Simulation summary

Cu2MgSnS4 (I-42m) was studied in r²SCAN, where its average electronic contribution to the dielectric constant equals 7.72.

monoclinic AgInTeSe (#9) was studied in r²SCAN, where its average electronic contribution to the dielectric constant equals 9.20, its ⟨ε_static⟩ equals 11.9, its average polar phonon energy equals 22 meV and its average phonon energy equals 14 meV.

body-centered cubic silver phosphate was studied in r²SCAN, where its average electronic contribution to the dielectric constant equals 4.10.

Within r²SCAN, tetragonal MgTiNi2Sb2 (#122) is found to have an average electronic contribution to the dielectric constant of 20.17.

Within r²SCAN, NaLiCO3 (P-62m) is found to have an average electronic contribution to the dielectric constant of 2.24.

monoclinic ordered CdSnAs0.5P1.5 (#5) was studied in r2SCAN+rVV10 and r2SCAN, where its average electronic contribution to the dielectric constant equals 11.35.

Within r²SCAN, β-quartz beryllium fluoride is found to have an average electronic contribution to the dielectric constant of 1.71.

Within r²SCAN, trigonal strontium metaniobate (#162) is found to have an average electronic contribution to the dielectric constant of 4.13.

Within r2SCAN+rVV10 and r2SCAN, CuPt-ordered In2AsP (R3m) is found to have an average electronic contribution to the dielectric constant of 11.07.

Within r2SCAN+rVV10 and r2SCAN, Sb2Te5 (C2/m) is found to have an average electronic contribution to the dielectric constant of 16.24.

orthorhombic RbSbB2O6 (#31) was studied in r²SCAN, where its average electronic contribution to the dielectric constant equals 2.78.

cubic TiRuIrAl (#216) was studied in r²SCAN, where its average electronic contribution to the dielectric constant equals 31.07.